CaCdCu<sub>4</sub>O<sub>6</sub> (space group No. 25) / r2SCAN / Debye temperature (elastic) 334.4 K
Cd2Zn (space group C2/m) / PBEsol / Debye temperature (elastic) 145.5 K
BaRh<sub>2</sub>As (space group No. 166) / HSE06 / Debye temperature (elastic) 210.8 K
PtPd<sub>2</sub>Ga (space group No. 69) / PET-MAD-S 1.6 (machine-learned potential) / Debye temperature (elastic) 264.2 K
AgZnIn (space group No. 216) / PBEsol / Debye temperature (elastic) 134.8 K
Zr<sub>2</sub>Pt<sub>2</sub>GeSn (space group No. 160) / PBEsol / Debye temperature (elastic) 307.3 K
AgCuCdGeS<sub>4</sub> (space group No. 82) / PBEsol / Debye temperature (elastic) 265.5 K
Na<sub>2</sub>CuGaF<sub>6</sub> (space group No. 12) / PBEsol / Debye temperature (elastic) 277.9 K
In<sub>3</sub>GaAl<sub>2</sub>Sb<sub>6</sub> (space group No. 25) / PET-OMAD-S (machine-learned potential) / Debye temperature (elastic) 221.9 K
CsCdBiBr<sub>6</sub> (space group No. 149) / LDA / Debye temperature (elastic) 88.47 K
Cd<sub>4</sub>MgSe<sub>2</sub>Te<sub>3</sub> (space group No. 44) / PBEsol / Debye temperature (elastic) 170.4 K / direction-averaged hole mass m<sub>h</sub> (harmonic mean) 0.212 m_e
Cd2Zn3Te5 (space group I-4m2) / SOGGA / Debye temperature (elastic) 192.6 K
Li<sub>3</sub>Bi (space group No. 71) / PET-OMAD-S (machine-learned potential) / Debye temperature (elastic) 239.8 K
SrPdP (space group No. 187) / PBEsol / Debye temperature (elastic) 301.3 K
Ag<sub>4</sub>IClBr<sub>2</sub> (space group No. 82) / HISS / Debye temperature (elastic) 100.9 K
Li<sub>2</sub>TiTeO<sub>6</sub> (space group No. 146) / PBEsol / Debye temperature (elastic) 426.2 K
V<sub>2</sub>CAl (space group No. 166) / PBEsol / Debye temperature (elastic) 572.7 K [measured: V2CAl (211 MAX phase, P63/mmc): Debye temperature 658 K (calorimetric)]
Ag<sub>2</sub>AlGaS<sub>4</sub> (space group No. 82) / PBEsol / Debye temperature (elastic) 269.7 K
Ca2Pt2Sn (space group Immm) / HSE06 / Debye temperature (elastic) 243.5 K
TiV<sub>2</sub>TaC<sub>4</sub> (space group No. 25) / PBEsol / Debye temperature (elastic) 800.8 K
BaCa<sub>2</sub>SeO<sub>6</sub> (space group No. 148) / MACE-MPA-0+D3(BJ) (machine-learned potential) / Debye temperature (elastic) 415.8 K
CsMg<sub>4</sub>PAs<sub>2</sub> (space group No. 123) / PBEsol / Debye temperature (elastic) 278.8 K
In<sub>2</sub>Al<sub>2</sub>AsP<sub>3</sub> (space group No. 115) / PBEsol / Debye temperature (elastic) 352.5 K
GaVO4 (space group Cmcm) / PET-OMAD-S (machine-learned potential) / Debye temperature (elastic) 527.4 K